ordered RbCl0.25Br0.75 in Pm-3m, #221 by PET-MAD-S 1.6+D3(BJ) (machine-learned potential) (remark: without LO-TO splitting) → highest zone-center phonon frequency 107 cm-1